Simulation summary

r2SCAN predicts that InP (space group F4̄3m) ((111)[112̄] shear test under a steady hydrostatic tensile preload of 2 GPa, otherwise free to deform, stress and strain zeroed after preloading) has a strain enthalpy (at 42% shear strain) of 250.4 meV/atom, a strain enthalpy (at 45.5% shear strain) of 281.2 meV/atom and a strain enthalpy (at 49% shear strain) of 310.7 meV/atom.

r2SCAN predicts that Ge (space group Fd-3m) (under a constant hydrostatic tension of 2 GPa, in shear on (111) along [11-2], other stresses relaxed, stress and strain counted from the hydrostatic state) has a strain enthalpy (at 42% shear strain) of 315.3 meV/atom.

r2SCAN gives GaN (space group P63mc) (wurtzite structure, under a constant hydrostatic pressure of 8 GPa, in shear on (0001) along [1-100], other stresses relaxed, stress and strain counted from the hydrostatic state) a strain enthalpy (at 21% shear strain) of 136.3 meV/atom, a strain enthalpy (at 24.5% shear strain) of 180.4 meV/atom, a strain enthalpy (at 28% shear strain) of 228.3 meV/atom, a strain enthalpy (at 31.5% shear strain) of 277.8 meV/atom and a strain enthalpy (at 35% shear strain) of 327.2 meV/atom.

r2SCAN predicts that TiN (space group Fm3̄m) ([111] tensile test at a constant confining pressure of 4 GPa, other stresses relaxed, stress and strain measured from the hydrostatically compressed state) has a strain enthalpy (at 1% tensile strain) of 1.4 meV/atom, a strain enthalpy (at 2.5% tensile strain) of 8.4 meV/atom, a strain enthalpy (at 5% tensile strain) of 33.0 meV/atom, a strain enthalpy (at 7.5% tensile strain) of 72.8 meV/atom, a strain enthalpy (at 10% tensile strain) of 126.9 meV/atom and a strain enthalpy (at 12.5% tensile strain) of 194.6 meV/atom.

r2SCAN predicts that WSi₂ (space group I4/mmm) (C11b phase, sheared on the (110) plane in the [11̄1] direction with the other stresses relaxed, hydrostatic pressure fixed at 8 GPa, stress and strain measured from the hydrostatically loaded state) has a strain enthalpy (at 21% shear strain) of 333.4 meV/atom, a strain enthalpy (at 24.5% shear strain) of 426.4 meV/atom and a strain enthalpy (at 28% shear strain) of 518.6 meV/atom.

r2SCAN gives Al (space group Fm-3m) (under a constant hydrostatic pressure of 4 GPa, in tension along [111], other stresses relaxed, stress and strain counted from the hydrostatic state) (remark: past the first instability in r2SCAN) a strain enthalpy (at 17.5% tensile strain) of 146.4 meV/atom, a strain enthalpy (at 20% tensile strain) of 180.7 meV/atom, a strain enthalpy (at 22.5% tensile strain) of 215.9 meV/atom, a strain enthalpy (at 25% tensile strain) of 251.7 meV/atom, a strain enthalpy (at 27.5% tensile strain) of 287.5 meV/atom and a strain enthalpy (at 30% tensile strain) of 323.0 meV/atom.

r2SCAN gives C (space group Fd3̄m) ([111] tensile test at a constant confining pressure of 8 GPa, other stresses relaxed, stress and strain measured from the hydrostatically compressed state) a strain enthalpy (at 1% tensile strain) of 2.1 meV/atom, a strain enthalpy (at 2.5% tensile strain) of 13.1 meV/atom, a strain enthalpy (at 5% tensile strain) of 49.6 meV/atom, a strain enthalpy (at 7.5% tensile strain) of 104.9 meV/atom, a strain enthalpy (at 10% tensile strain) of 174.2 meV/atom and a strain enthalpy (at 12.5% tensile strain) of 252.2 meV/atom.

r2SCAN gives Ta (space group Im3̄m) ([111] tensile test at a constant confining pressure of 4 GPa, other stresses relaxed, stress and strain measured from the hydrostatically compressed state) (remark: the structure may change to another form before the highest stress; past the first instability in r2SCAN) a strain enthalpy (at 37.5% tensile strain) of 759.4 meV/atom, a strain enthalpy (at 40% tensile strain) of 833.4 meV/atom and a strain enthalpy (at 42.5% tensile strain) of 903.7 meV/atom.